{"formula": "brannerite-type CdV2O6", "sg": "C2/m", "xc": "r²SCAN+rVV10", "bulk modulus B_0 [GPa]": 108}
{"formula": "FeNiBe₆", "sg": "Pmmm, no. 47", "xc": "r2SCAN", "bulk modulus B_0 [GPa]": 154}
{"formula": "RbMoN₂", "sg": "R-3m, no. 166", "case": "treated as non-magnetic", "xc": "PBE", "bulk modulus B_0 [GPa]": 106}
{"formula": "Ti₃Be₅", "sg": "P4/mmm, no. 123", "xc": "r2SCAN", "bulk modulus B_0 [GPa]": 122}
{"formula": "ordered Hf₀.₅Ti₀.₅O", "sg": "P-6, no. 174", "xc": "r2SCAN", "bulk modulus B_0 [GPa]": 230}
{"formula": "GdAuBi", "sg": "P63/mmc", "xc": "r2SCAN", "bulk modulus B_0 [GPa]": 68}
{"formula": "GdRu₂AlC", "sg": "Cmcm, no. 63", "xc": "r2SCAN", "bulk modulus B_0 [GPa]": 160}
{"formula": "HoTa₄C₅", "sg": "I4/m, no. 87", "xc": "PBE", "bulk modulus B_0 [GPa]": 280}
{"formula": "Hf₃Co₂RhSn₃", "sg": "P-62m, no. 189", "xc": "r2SCAN", "bulk modulus B_0 [GPa]": 150}
{"formula": "Rb₂Pt₄AgTl₃", "sg": "P-4m2, no. 115", "xc": "r2SCAN", "bulk modulus B_0 [GPa]": 64}
{"formula": "Ba2YInTe5", "sg": "Cmc21", "xc": "r²SCAN+rVV10", "bulk modulus B_0 [GPa]": 33}
{"formula": "tungsten dioxide", "sg": "Pmn2₁, no. 31", "xc": "r2SCAN", "bulk modulus B_0 [GPa]": 204}
{"formula": "Sr2Mg(BO3)2", "sg": "C2/m", "xc": "r²SCAN+rVV10", "bulk modulus B_0 [GPa]": 114}
{"formula": "KRhZn₄", "sg": "P4/mmm, no. 123", "xc": "r2SCAN", "bulk modulus B_0 [GPa]": 25}
{"formula": "EuHfIr2Pt4", "sg": "I4/mmm", "xc": "r2SCAN", "bulk modulus B_0 [GPa]": 224}
{"formula": "Gd₂NiZn₃", "sg": "Pmc2₁, no. 26", "xc": "PBE", "bulk modulus B_0 [GPa]": 71}